Calculated properties

## LaAu4In in F-43m, on the lattice of LaCu4In
DFT (PBEsol) results
density of states within about 0.2 eV of the Fermi level: 0.270 states/eV per atom

## MgZrIrAl in F-43m
HSEsol results
theoretical band gap: 1.42 eV

## K2CdThTe3S in Pm
r2SCAN meta-GGA results
remark: doubtful: the cell and its end members may not have kept one structure
energy of mixing from K2CdThTe4 and K2CdThS4 in the P2/m structure: 9.490 meV/atom

## ordered In0.125Ga0.875P in R3m
DFT-LDA results
remark: doubtful: it includes the strain energy of another functional's geometry
energy of formation: -0.36 eV/atom

## Sn7Ge3PbSi in P3m1, at 3 GPa
r2SCAN meta-GGA results
density of states within about 0.4 eV of the Fermi level: 0.060 states/eV per atom

## Cu2SiSe3 in Cmc21
r2SCAN meta-GGA results
volume: 20.7 Å³/atom

## SrCuGe3 in I4mm
HSE06 hybrid DFT results
lowest optical phonon at the zone centre (negative if imaginary): 93.67 cm⁻¹

## LaLu3N2Se2F2 in Cm
MS-B86bl results
theoretical smallest direct gap: 2.124 eV

## Nb3CuAg in I4mm
vdW-DF-cx results
density of states within about 0.4 eV of the Fermi level: 0.623 states/eV per atom

## BeZn2Te3 in P3m1, at 1 GPa
HISS results
theoretical smallest direct gap: 3.236 eV

## YPtAuAg in I-4m2
r2SCAN meta-GGA results
lattice constant a: 4.223 Å
lattice constant c: 8.417 Å
density: 13.03 g/cm³
mean distance to the nearest neighbour: 2.981 Å
shortest distance from Ag to its first shell of neighbours: 2.981 Å
longest distance from Ag to its first shell of neighbours: 2.986 Å

## Sc3Pd2Ni in P4/mmm, -1% strain applied along the [110] axis
r2SCAN+SOC results
volume: 17.0 Å³/atom

## chalcopyrite MgSiAs2 in I-42d
TM results
volume: 23.1 Å³/atom

## Cu3AgCl4 in I-42m, -0.8% biaxial strain parallel to (001)
MACE-MPA-0+D3(BJ) (machine-learned potential) results
remark: without LO-TO splitting
top optical phonon: 240 cm-1

## In6P3As2Sb in P-4m2
TM results
remark: doubtful: the gap is so narrow that the bands may be crossed or inverted
theoretical band gap: 0.14 eV

## Mn2InGa in P4/mmm, on the lattice of Ti2InGa
r2SCAN+SOC results
density of states within about 0.2 eV of the Fermi level: 0.681 states/eV per atom
largest spin moment on one atom: 3.820 μB
largest orbital moment on one atom, in size: 0.008 μB